We ran HSE06 on orthorhombic ordered Sn0.125Si0.875 (Pmm2, #25) (at 0.5 GPa) and found that its theoretical band gap is 0.83 eV.
We ran HSE06 on trigonal In4Al2AsSb5 (P3m1, #156) (+1% biaxial strain in the (0001) plane) and found that its cell volume per atom is 32.4 A^3/atom.
We ran r2SCAN on zinc-blende SiGe (F-43m) and found that its Hill-averaged shear modulus G_H is 64.31 GPa, its VRH-averaged elastic modulus E is 154.0 GPa, its stiffness matrix element C11 is 149.0 GPa, its stiffness matrix element C12 is 52.78 GPa and its stiffness matrix element C44 is 78.08 GPa.
When tetragonal VWMo2Si8 (P4/mmm, #123) is calculated with PET-OMat-S (machine-learned potential) (remark: without LO-TO splitting), the top zone-centre optical mode is 417 cm-1.
When cubic In2MnMgF6 (Fm-3m, #225) is calculated with PBEsol (remark: doubtful), the hole effective mass (harmonic mean over directions) is 6.812 m_0.
We ran r2SCAN-L on monoclinic V3Si2Ge4 (C2, #5) and found that its formation enthalpy is -0.13 eV per atom.
We ran rMS-RPBEl on LaCr2Si2C (P4/mmm) (-1% uniaxial strain along [001]) and found that its DOS near E_F (about ±0.2 eV) is 0.544 states/eV per atom, its E_strained − E_unstrained is 1.253 meV per atom and its σ_uniaxial (tensile > 0) is -2.852 GPa.
When monoclinic Cd2Ge2AsP3 (C2, #5) (-1% uniaxial strain along [100]) is calculated with DD-r2SCANH, the theoretical minimum direct energy gap is 1.365 eV.
We ran PET-OMat-S (machine-learned potential) on trigonal KNaZn2Sb2 (P-3m1, #164) and found that its lowest zone-center optical phonon frequency (negative if imaginary) is 38.07 cm-1.
When tetragonal Li2SrSnTe4 (I-42m, #121) is calculated with r2SCAN (remark: doubtful), the direction-averaged optical dielectric constant is 6.719 and the long-wavelength index of refraction (isotropic average) is 2.592.
We ran optB86b-vdW on orthorhombic YSc2GaN4 (Cmmm, #65) and found that its average electron effective mass is 0.24 m_0.
We ran HLE16 on trigonal SrAg2Se2 (P-3m1, #164) and found that its theoretical band gap is 2.00 eV.
We ran r2SCAN on orthorhombic Hf2MnN (Cmcm, #63) and found that its lowest zone-center optical phonon frequency (negative if imaginary) is 85.18 cm-1.
We ran WC on rhombohedral YInS2 (R-3m, #166) and found that its cell volume per atom is 24.4 A^3/atom.
When MnP-type tungsten phosphide (+4.5% biaxial strain in the (001) plane) is calculated with r2SCAN (remark: without LO-TO splitting), the top zone-centre optical mode is 406 cm-1.
We ran LDA on In4BSb5 (R3m) and found that its theoretical band gap is 0.00 eV.